Calculated properties

Si on C's site near the interface of nitrided SiO2 on the polar faces of 4H-SiC, 3.8 Å into the 4H-SiC from interface 1, the Si face, (0001), of 4H-SiC against nitrided SiO2, at a site bonded to 4 Si by DFT-HSE06 (remark: one site in one model; this method missed its lab check) -> transition level above valence band of 4H-SiC (+1/0) 0.29 eV, transition level below conduction band of 4H-SiC (+1/0) 2.84 eV, transition level above valence band of amorphous SiO2 (+1/0) 2.81 eV, transition level below conduction band of amorphous SiO2 (+1/0) 4.67 eV